First-principles data

Within HSE06 hybrid DFT, K2CdSiS4 in C2 is found to have a volume of 26.8 Å³ per atom.